Simulation summary

## gaseous Ru(CO)3
PBE0-D3(BJ) results
minimum Ru-C distance from the central atom to a ligand: 1.799 Å
longest Ru–C distance from central atom to ligand: 1.918 Å
central Ru atomic charge from intrinsic atomic orbitals: 0.17 e
q_Bader(Ru), central atom: 0.53 e